{"compound": "organosilicate glass (SiCOH) with CH3/Si = 1/3 (Si₃₀C₁₀O₅₅H₃₀ model)", "system": "reaction Si-CH3 + H2S → Si-SH + CH4 of one molecule with one Si-CH3 bond, representative scissile bond of 1.84 Å, attacked Si center bearing 3 O and 1 C, departing C bearing 3 H and 1 Si, angled 110°, 111° and 111° from that bond", "method": "transition-state theory on r²SCAN+rVV10", "remark": "not checked against measurements; the glass is a bond-switching model; the saddle has a second imaginary mode; no tunnelling or back reaction", "log10(A/s⁻¹) at 900 °C (ZPE term included in A)": 11.5}